formula	symmetry	functional	result
PaPb3Tl2Se6	C2/m	r2SCAN+rVV10	local magnetic moment on Pa 0.98 μB
Rh3Ca2SrO8	R3m	DFT (r2SCAN)	main component V_zz of the EFG tensor at Sr -3.09 ×10²¹ V/m²; Sr-site field-gradient asymmetry parameter 0.00; magnitude of the Sr quadrupole coupling constant 22.8 MHz; highest NQR transition frequency for Sr 3.80 MHz; main component V_zz of the EFG tensor at Rh 3.73 ×10²¹ V/m²; Rh-site field-gradient asymmetry parameter 0.23